DFT results

According to DFT-PBE, the neutral point defect V_Ge (next to 4 Ge) in ordered Ge0.75Si0.25 in P-4m2 (Ge-rich environment, 32 atoms per supercell) (remark: doubtful: it includes the strain energy of another functional's geometry) has an E_form of 2.3 eV.